DFT results

According to transition-state theory on optB88-vdW//r²SCAN+rVV10 (no better than guessing on published processes), the initial uptake of HfCl4 after the inhibitor acetic acid (100 Pa; a layer with a one-molecule gap in each cell wherever it stays) on pair of bare W(110) and, as its reference, amorphous SiO2 with 4.1 OH/nm² (precursor at 10 Pa) (remark: r2SCAN+rVV10 missed its lab check on sticking probabilities; first steps on ideal surfaces, not a film's selectivity; one patch of a glass that a learned potential made; the limits are for a further step that takes 1 s or no time; the slab has a lower form; this approach missed its lab check on selectivity; uptake on SiO2 may be too low; uptake on W(110) may be too low) has a lower limit of log10 of the uptake rate on W(110) over that on SiO2 (150 °C) of -25.3 and a upper limit of log10 of the uptake rate on W(110) over that on SiO2 (150 °C) of -15.5.